{"compound": "rhombohedral BaO3Ti", "space_group": "R3m, #160", "system": "Pt dopant on a Ba site (Pt_Ba)", "method": "hybrid DFT (HSE06)", "remark": "this charge state isn't settled", "distance from the Pt atom to its nearest neighbour, O (charge +6) [Å]": 1.94, "displacement of the Pt atom from the lattice site (charge +6) [Å]": 1.02, "distance from the Pt atom to its nearest neighbour, O (charge +5) [Å]": 1.94, "displacement of the Pt atom from the lattice site (charge +5) [Å]": 1.05, "distance from the Pt atom to its nearest neighbour, O (charge +2) [Å]": 1.88, "displacement of the Pt atom from the lattice site (charge +2) [Å]": 0.99}